{"formula": "MoBaO₂F", "sg": "#123", "xc": "r²SCAN+U", "cell volume per atom [Å³/atom]": 14.6}